Relaxed structures from a DFT study of interstitial As at the 90° Shockley partial in Si (Fd-3m)

They can include metastable forms and reference structures, such as a clean host or a free molecule. Learned potentials proposed many of the starting structures, and made any amorphous part.

The host after the guest has left (Si576), relaxed in r2SCAN:
576
Lattice="18.8433 -18.9121 -0.0004 21.0148 18.9121 -0.0003 0 0 15.3992" pbc="T T T"
Si 16.456 -12.986 0.046
Si 23.082 -12.989 0.04
Si 18.672 -12.198 0.037
Si 25.255 -12.159 0.03
Si 11.931 -9.842 0.035
Si 14.171 -9.045 -0.001
Si 9.708 -5.781 0.048
Si 31.86 -2.986 0.014
Si 25.716 -0.347 0.015
Si 26.248 9.087 0.004
Si 21.785 9.858 -0.001
Si 28.494 9.87 0.038
Si 15.187 12.141 0.004
Si 21.755 12.218 0.031
Si 17.351 12.993 0.019
Si 23.968 13.009 0.046
Si 21.003 -16.148 0.097
Si 16.55 -15.347 0.085
Si 7.476 -6.645 0.053
Si 9.697 -3.366 0.067
Si 5.068 -2.742 0.106
Si 29.286 -0.786 0.074
Si 28.344 2.781 0.09
Si 35.352 2.756 0.097
Si 8.644 2.897 0.124
Si 30.715 3.382 0.087
Si 4.336 3.571 0.098
Si 30.717 5.803 0.055
Si 32.948 6.671 0.053
Si 17.257 15.346 0.061
Si 23.871 15.367 0.085
Si 19.427 16.163 0.082
Si 37.949 -0.392 0.175
Si 2.478 0.407 0.185
Si 35.691 0.397 0.217
Si 31.568 -0.662 0.266
Si 4.735 -0.388 0.257
Si 9.087 0.62 0.53
Si 27.758 0.631 0.881
Si 11.358 0.625 1.422
Si 28.719 -2.792 1.487
Si 15.742 -0.399 1.691
Si 28.525 -9.802 1.848
Si 30.759 -6.823 1.821
Si 26.406 -5.882 1.824
Si 13.153 -3.471 1.823
Si 19.896 -3.545 1.831
Si 26.513 -3.53 1.77
Si 15.454 -2.744 1.819
Si 22.126 -2.733 1.822
Si 22.286 -0.376 1.815
Si 18 0.392 1.763
Si 24.484 0.45 1.822
Si 18.281 2.74 1.821
Si 11.774 2.906 1.78
Si 13.991 3.586 1.8
Si 20.513 3.554 1.844
Si 14.056 5.923 1.832
Si 9.687 6.794 1.85
Si 11.916 9.78 1.845
Si 15.294 -9.839 1.929
Si 21.96 -9.831 1.912
Si 17.526 -9.055 1.915
Si 24.158 -9.018 1.896
Si 17.561 -6.693 1.874
Si 24.195 -6.668 1.855
Si 32.932 -6.007 1.931
Si 19.793 -5.902 1.865
Si 13.09 -5.85 1.879
Si 24.931 2.798 1.877
Si 27.202 3.681 1.933
Si 20.628 5.913 1.874
Si 27.298 6.009 1.944
Si 16.263 6.69 1.862
Si 22.857 6.716 1.895
Si 16.29 9.031 1.892
Si 22.896 9.078 1.923
Si 18.481 9.85 1.909
Si 25.126 9.866 1.94
Si 18.447 12.204 1.943
Si 17.692 -16.138 2.017
Si 19.89 -15.343 2.014
Si 13.085 -13.018 1.982
Si 19.789 -12.986 1.967
Si 15.313 -12.21 1.965
Si 21.988 -12.188 1.958
Si 10.818 -9.012 1.962
Si 10.832 -6.61 1.961
Si 6.32 -5.878 1.984
Si 32.882 -3.678 1.983
Si 6.247 -3.506 2.018
Si 34.997 -2.766 1.991
Si 8.468 -2.644 2.028
Si 31.936 2.658 2.023
Si 5.435 2.771 2.033
Si 34.166 3.52 2.012
Si 7.565 3.66 2.037
Si 7.508 5.991 1.961
Si 29.593 6.655 1.971
Si 29.613 9.055 1.966
Si 25.106 12.234 1.968
Si 20.642 13.006 1.962
Si 20.538 15.361 2.002
Si 22.733 16.158 2.018
Si 1.409 -0.395 2.104
Si 34.581 -0.422 2.145
Si 39.016 0.414 2.093
Si 5.803 0.425 2.205
Si 32.269 0.297 2.271
Si 8.083 -0.308 2.389
Si 27.729 0.503 3.334
Si 12.375 -0.305 3.418
Si 29.649 -3.655 3.538
Si 14.669 0.398 3.594
Si 27.442 -6.711 3.745
Si 29.645 -5.985 3.677
Si 23.217 -3.524 3.735
Si 25.436 -2.714 3.694
Si 12.029 -2.645 3.741
Si 19.039 -0.4 3.717
Si 25.562 -0.349 3.712
Si 14.998 2.739 3.717
Si 10.773 3.754 3.731
Si 18.641 -9.839 3.844
Si 25.236 -9.812 3.824
Si 14.168 -9.047 3.85
Si 20.857 -9.045 3.831
Si 27.434 -9.036 3.771
Si 14.199 -6.667 3.809
Si 20.892 -6.687 3.791
Si 16.455 -5.904 3.795
Si 23.107 -5.88 3.774
Si 16.552 -3.542 3.753
Si 18.812 -2.754 3.756
Si 21.268 0.423 3.751
Si 21.583 2.771 3.778
Si 28.311 2.764 3.808
Si 17.22 3.529 3.75
Si 23.837 3.583 3.802
Si 17.328 5.884 3.783
Si 23.955 5.944 3.828
Si 10.781 6.058 3.763
Si 13.003 6.723 3.763
Si 19.539 6.698 3.803
Si 13.011 9.041 3.771
Si 19.575 9.057 3.832
Si 15.207 9.819 3.818
Si 21.005 -16.146 3.946
Si 16.546 -15.348 3.933
Si 16.453 -12.988 3.894
Si 23.086 -12.984 3.888
Si 18.669 -12.199 3.885
Si 25.259 -12.149 3.877
Si 11.928 -9.845 3.884
Si 7.478 -6.643 3.905
Si 9.71 -5.779 3.899
Si 9.7 -3.365 3.918
Si 31.785 -2.877 3.903
Si 35.347 2.758 3.943
Si 30.692 3.383 3.919
Si 4.338 3.575 3.946
Si 30.705 5.804 3.903
Si 32.941 6.667 3.901
Si 26.194 6.755 3.875
Si 26.241 9.114 3.884
Si 21.786 9.858 3.853
Si 28.494 9.873 3.893
Si 15.18 12.152 3.853
Si 21.757 12.217 3.883
Si 17.347 12.998 3.869
Si 23.971 13.008 3.9
Si 17.248 15.353 3.913
Si 23.874 15.366 3.936
Si 19.421 16.164 3.93
Si 5.07 -2.742 3.956
Si 37.925 -0.393 4.011
Si 2.48 0.409 4.034
Si 8.645 2.897 3.974
Si 4.737 -0.387 4.106
Si 35.655 0.397 4.051
Si 31.277 -0.602 4.264
Si 9.091 0.62 4.38
Si 28.975 -0.564 5.051
Si 11.36 0.625 5.273
Si 28.639 -2.859 5.476
Si 30.73 -6.754 5.627
Si 26.436 -3.568 5.623
Si 15.731 -0.401 5.555
Si 17.984 0.392 5.637
Si 11.775 2.906 5.631
Si 28.525 -9.792 5.693
Si 24.149 -9.029 5.745
Si 17.565 -6.691 5.724
Si 24.174 -6.685 5.702
Si 13.088 -5.853 5.73
Si 19.799 -5.9 5.714
Si 26.379 -5.909 5.666
Si 13.151 -3.474 5.676
Si 19.909 -3.542 5.68
Si 15.451 -2.746 5.674
Si 22.146 -2.734 5.667
Si 22.352 -0.379 5.664
Si 24.58 0.437 5.665
Si 18.278 2.738 5.679
Si 24.941 2.779 5.718
Si 13.992 3.58 5.65
Si 20.509 3.556 5.707
Si 14.059 5.915 5.679
Si 20.626 5.914 5.732
Si 16.264 6.687 5.709
Si 9.688 6.802 5.697
Si 16.291 9.029 5.735
Si 11.902 9.83 5.668
Si 13.085 -13.015 5.829
Si 19.786 -12.989 5.815
Si 15.314 -12.208 5.813
Si 21.984 -12.193 5.806
Si 15.295 -9.837 5.778
Si 21.952 -9.838 5.76
Si 17.528 -9.054 5.764
Si 10.815 -9.019 5.812
Si 10.829 -6.615 5.812
Si 32.919 -5.984 5.768
Si 6.321 -5.877 5.836
Si 32.857 -3.652 5.822
Si 34.985 -2.759 5.839
Si 27.234 3.543 5.753
Si 27.319 5.912 5.776
Si 7.509 5.998 5.808
Si 29.59 6.64 5.823
Si 22.854 6.717 5.757
Si 29.61 9.044 5.817
Si 22.896 9.079 5.78
Si 18.482 9.85 5.758
Si 25.121 9.879 5.811
Si 18.448 12.205 5.788
Si 25.105 12.242 5.829
Si 20.643 13.007 5.81
Si 20.54 15.363 5.848
Si 17.688 -16.139 5.863
Si 19.887 -15.345 5.861
Si 6.25 -3.506 5.868
Si 8.47 -2.644 5.878
Si 1.402 -0.395 5.946
Si 39.003 0.412 5.93
Si 31.937 2.663 5.866
Si 5.436 2.774 5.881
Si 34.166 3.523 5.856
Si 7.565 3.666 5.884
Si 22.735 16.158 5.866
Si 34.588 -0.415 6
Si 32.291 0.313 6.147
Si 5.808 0.428 6.052
Si 8.085 -0.308 6.238
Si 28.046 0.322 7.213
Si 12.37 -0.307 7.274
Si 29.647 -6.03 7.549
Si 29.647 -3.716 7.454
Si 25.755 -0.385 7.491
Si 14.664 0.396 7.455
Si 27.428 -9.041 7.621
Si 20.894 -6.686 7.642
Si 27.432 -6.718 7.594
Si 16.458 -5.903 7.646
Si 23.11 -5.881 7.627
Si 16.559 -3.541 7.604
Si 23.217 -3.525 7.593
Si 18.823 -2.754 7.605
Si 25.44 -2.732 7.559
Si 12.027 -2.647 7.593
Si 19.07 -0.402 7.569
Si 21.317 0.412 7.6
Si 14.996 2.737 7.57
Si 28.388 2.659 7.623
Si 21.6 2.763 7.628
Si 17.217 3.529 7.605
Si 10.77 3.756 7.579
Si 17.327 5.884 7.633
Si 10.778 6.061 7.61
Si 12.999 6.732 7.595
Si 13.005 9.053 7.589
Si 16.453 -12.986 7.743
Si 23.084 -12.986 7.737
Si 18.67 -12.199 7.735
Si 25.257 -12.152 7.727
Si 11.931 -9.846 7.734
Si 18.642 -9.838 7.694
Si 25.231 -9.817 7.674
Si 14.171 -9.046 7.699
Si 20.858 -9.045 7.681
Si 14.202 -6.666 7.659
Si 9.708 -5.783 7.75
Si 23.857 3.564 7.651
Si 23.965 5.925 7.677
Si 19.537 6.698 7.657
Si 26.217 6.696 7.709
Si 19.575 9.056 7.682
Si 26.252 9.075 7.726
Si 15.205 9.818 7.654
Si 21.786 9.858 7.706
Si 28.495 9.865 7.744
Si 15.179 12.149 7.681
Si 21.758 12.217 7.732
Si 17.346 12.998 7.711
Si 21.004 -16.146 7.793
Si 16.546 -15.346 7.78
Si 7.477 -6.648 7.756
Si 9.697 -3.368 7.769
Si 31.782 -2.894 7.761
Si 5.071 -2.741 7.803
Si 35.348 2.758 7.791
Si 8.642 2.9 7.823
Si 30.721 3.381 7.77
Si 4.337 3.574 7.795
Si 30.715 5.799 7.754
Si 32.947 6.667 7.751
Si 23.969 13.012 7.755
Si 17.25 15.351 7.752
Si 23.875 15.369 7.786
Si 19.423 16.164 7.774
Si 4.739 -0.386 7.949
Si 37.936 -0.391 7.858
Si 2.484 0.41 7.873
Si 35.671 0.398 7.9
Si 31.324 -0.619 8.16
Si 9.083 0.622 8.23
Si 29.068 -0.61 9.11
Si 11.35 0.627 9.123
Si 28.666 -2.905 9.388
Si 15.747 -0.401 9.406
Si 28.522 -9.798 9.543
Si 30.753 -6.818 9.47
Si 26.382 -5.918 9.524
Si 26.449 -3.578 9.491
Si 13.153 -3.473 9.525
Si 19.917 -3.539 9.533
Si 15.456 -2.745 9.523
Si 22.157 -2.733 9.523
Si 22.447 -0.385 9.497
Si 18.011 0.389 9.488
Si 24.723 0.405 9.476
Si 18.286 2.738 9.528
Si 11.771 2.908 9.479
Si 13.987 3.588 9.495
Si 14.053 5.924 9.519
Si 9.684 6.798 9.547
Si 11.913 9.783 9.512
Si 15.297 -9.836 9.628
Si 21.952 -9.839 9.611
Si 17.53 -9.052 9.615
Si 24.149 -9.032 9.597
Si 17.568 -6.689 9.575
Si 24.176 -6.687 9.556
Si 32.933 -6.02 9.607
Si 13.089 -5.853 9.58
Si 19.804 -5.898 9.566
Si 32.888 -3.695 9.65
Si 24.98 2.754 9.56
Si 20.52 3.55 9.555
Si 27.284 3.463 9.585
Si 20.631 5.909 9.581
Si 27.343 5.853 9.616
Si 16.26 6.69 9.554
Si 22.862 6.708 9.604
Si 16.289 9.03 9.577
Si 22.898 9.071 9.629
Si 18.48 9.85 9.603
Si 18.449 12.203 9.631
Si 17.69 -16.136 9.712
Si 19.888 -15.343 9.711
Si 13.09 -13.016 9.679
Si 19.787 -12.988 9.665
Si 15.317 -12.207 9.664
Si 21.985 -12.193 9.656
Si 10.816 -9.022 9.662
Si 10.83 -6.617 9.662
Si 6.319 -5.88 9.685
Si 6.246 -3.508 9.718
Si 35.002 -2.769 9.685
Si 8.466 -2.645 9.728
Si 31.952 2.648 9.726
Si 5.433 2.772 9.731
Si 34.173 3.521 9.709
Si 7.562 3.663 9.735
Si 7.505 5.994 9.658
Si 29.597 6.631 9.672
Si 29.611 9.037 9.667
Si 25.13 9.856 9.652
Si 25.107 12.227 9.675
Si 20.643 13.007 9.656
Si 20.544 15.362 9.691
Si 22.736 16.162 9.711
Si 1.418 -0.391 9.788
Si 39.031 0.417 9.766
Si 34.631 -0.421 9.853
Si 5.799 0.426 9.904
Si 32.348 0.298 10.016
Si 8.079 -0.308 10.088
Si 12.366 -0.305 11.117
Si 29.707 -3.831 11.284
Si 28.122 0.281 11.252
Si 14.658 0.403 11.293
Si 29.671 -6.12 11.39
Si 25.454 -2.737 11.426
Si 12.025 -2.647 11.44
Si 19.115 -0.402 11.412
Si 25.812 -0.395 11.392
Si 21.389 0.404 11.44
Si 14.993 2.745 11.415
Si 17.215 3.535 11.448
Si 10.768 3.755 11.429
Si 13.002 6.719 11.448
Si 13.013 9.033 11.443
Si 18.645 -9.836 11.544
Si 25.228 -9.824 11.526
Si 14.173 -9.045 11.549
Si 20.86 -9.043 11.533
Si 27.424 -9.05 11.475
Si 14.205 -6.664 11.509
Si 20.898 -6.685 11.494
Si 27.433 -6.729 11.453
Si 16.461 -5.901 11.496
Si 23.115 -5.881 11.482
Si 16.563 -3.539 11.453
Si 23.226 -3.523 11.451
Si 18.829 -2.751 11.455
Si 28.412 2.637 11.519
Si 21.618 2.759 11.473
Si 23.878 3.548 11.489
Si 17.323 5.89 11.48
Si 23.975 5.912 11.522
Si 10.777 6.059 11.46
Si 19.535 6.701 11.501
Si 26.234 6.664 11.548
Si 19.571 9.059 11.529
Si 15.21 9.805 11.504
Si 15.192 12.132 11.528
Si 21.001 -16.147 11.645
Si 16.553 -15.342 11.633
Si 16.458 -12.983 11.594
Si 23.081 -12.989 11.588
Si 18.674 -12.196 11.585
Si 25.255 -12.157 11.578
Si 11.933 -9.845 11.585
Si 7.476 -6.651 11.604
Si 9.707 -5.784 11.598
Si 9.696 -3.368 11.617
Si 31.834 -2.977 11.593
Si 35.358 2.761 11.642
Si 30.734 3.381 11.626
Si 4.335 3.571 11.646
Si 30.722 5.798 11.605
Si 32.952 6.668 11.602
Si 26.259 9.053 11.57
Si 21.783 9.859 11.55
Si 28.495 9.862 11.591
Si 21.754 12.219 11.581
Si 17.355 12.988 11.56
Si 23.966 13.012 11.597
Si 17.269 15.339 11.595
Si 23.87 15.37 11.633
Si 19.436 16.161 11.619
Si 5.067 -2.741 11.654
Si 37.984 -0.391 11.694
Si 2.474 0.408 11.731
Si 35.748 0.409 11.721
Si 8.641 2.897 11.673
Si 4.732 -0.387 11.804
Si 31.413 -0.713 11.985
Si 9.083 0.62 12.079
Si 29.239 -0.807 13.023
Si 11.353 0.626 12.971
Si 28.709 -3.067 13.196
Si 15.74 -0.398 13.237
Si 30.772 -6.846 13.33
Si 18 0.393 13.306
Si 11.772 2.907 13.328
Si 13.988 3.589 13.348
Si 28.525 -9.803 13.395
Si 24.148 -9.035 13.449
Si 17.571 -6.687 13.425
Si 24.176 -6.691 13.412
Si 13.088 -5.853 13.428
Si 19.806 -5.895 13.416
Si 26.381 -5.917 13.384
Si 26.455 -3.576 13.359
Si 13.151 -3.473 13.372
Si 19.918 -3.536 13.382
Si 15.452 -2.743 13.368
Si 22.16 -2.728 13.375
Si 22.485 -0.384 13.371
Si 24.784 0.416 13.379
Si 18.283 2.741 13.369
Si 24.977 2.763 13.421
Si 20.518 3.554 13.39
Si 14.054 5.925 13.378
Si 20.628 5.913 13.422
Si 16.26 6.692 13.409
Si 22.86 6.71 13.441
Si 9.685 6.794 13.399
Si 16.287 9.034 13.436
Si 11.922 9.763 13.368
Si 13.094 -13.012 13.531
Si 19.786 -12.989 13.517
Si 15.321 -12.204 13.515
Si 21.984 -12.195 13.508
Si 15.299 -9.833 13.478
Si 21.952 -9.84 13.463
Si 17.533 -9.05 13.465
Si 10.816 -9.022 13.511
Si 10.829 -6.617 13.511
Si 32.953 -6.048 13.461
Si 6.319 -5.878 13.532
Si 32.93 -3.732 13.496
Si 35.029 -2.779 13.524
Si 27.277 3.45 13.463
Si 27.348 5.846 13.477
Si 7.506 5.991 13.509
Si 29.599 6.632 13.521
Si 29.61 9.039 13.516
Si 22.896 9.073 13.471
Si 18.479 9.85 13.457
Si 25.125 9.866 13.483
Si 18.447 12.203 13.488
Si 25.104 12.234 13.514
Si 20.641 13.007 13.509
Si 20.538 15.363 13.548
Si 17.69 -16.139 13.565
Si 19.887 -15.345 13.563
Si 6.245 -3.506 13.567
Si 8.466 -2.644 13.577
Si 39.014 0.412 13.638
Si 31.956 2.649 13.575
Si 5.433 2.771 13.582
Si 34.175 3.527 13.563
Si 7.563 3.66 13.586
Si 22.733 16.159 13.566
Si 1.408 -0.394 13.652
Si 34.732 -0.419 13.656
Si 32.498 0.314 13.754
Si 5.8 0.425 13.754
Si 8.08 -0.308 13.938
Si 12.373 -0.305 14.966
Si 29.735 -3.888 15.146
Si 14.667 0.401 15.14
Si 19.069 -0.4 15.236
Si 27.425 -9.054 15.326
Si 20.897 -6.683 15.346
Si 27.442 -6.734 15.303
Si 29.69 -6.163 15.257
Si 16.457 -5.902 15.343
Si 23.113 -5.874 15.333
Si 16.556 -3.54 15.299
Si 23.22 -3.515 15.303
Si 18.817 -2.752 15.298
Si 25.442 -2.706 15.288
Si 12.027 -2.645 15.289
Si 21.315 0.416 15.251
Si 14.996 2.743 15.265
Si 21.598 2.767 15.315
Si 17.218 3.533 15.296
Si 23.854 3.569 15.335
Si 10.771 3.754 15.279
Si 17.326 5.888 15.331
Si 10.78 6.059 15.312
Si 13.002 6.726 15.309
Si 19.538 6.699 15.35
Si 13.01 9.043 15.314
Si 18.644 -9.837 15.395
Si 25.23 -9.827 15.377
Si 20.86 -9.042 15.383
Si 14.202 -6.664 15.357
Si 23.963 5.931 15.366
Si 26.212 6.714 15.376
Si 19.573 9.058 15.38
Si 15.209 9.812 15.369
